Computed values

the study of adsorption in BEEF-vdW (on RPBE's structures) predicts that the (101) surface of ScIn (P4/mmm, tetragonal) has a Bayesian error estimate for the COOH adsorption energy (BEEF-vdW) of 0.23 eV, a spread of the binding energy difference between adsorbed COOH and HCOO across the BEEF-vdW ensemble of 0.15 eV and a Bayesian error estimate for the HCOO adsorption energy (BEEF-vdW) of 0.33 eV.